Computed values

Task: estimate the HSE06 hybrid DFT result for the (010) surface of Ti3VC2N2 [C2/m] (6.0 Å film).
Answer: work function 3.6 eV

Task: estimate the r2SCAN meta-GGA result for the Nb2CP MAX phase (11-20) surface (8.2 Å film).
Answer: work function 4.1 eV